interstitial O at the coincidence interface of C54 TiSi2(001) with Ta-terminated WC-type TaN(0001), most stable site, one solute atom per 1.38 nm², matched at 7:19 surface cells, rotated by 4.2°, TaN strained by -1.2% and -1.8%, with a the shortest axis and c the longest
functional: r2SCAN meta-GGA
remark: an idealized interface, with no sites tried inside the TaN; the host has moments that may be an artifact
r_min(O–Ti) measured from the solute: 1.96 Å
r_min(O–Ta) measured from the solute: 2.04 Å
r_min(O–N) measured from the solute: 2.66 Å
atoms-in-molecules (AIM) charge of the O solute atom: -1.30 e
site volume of the O solute from Voronoi tessellation: 11.9 Å³

isolated neutral P–Ga atom pair, lowest-energy electronic solution found, head-on encounter, energy as ECM
functional: scalar-relativistic r2SCAN
remark: not checked against measurements
closest-approach distance at 1000 eV: 0.4842 Å
closest-approach distance at 3000 eV: 0.322 Å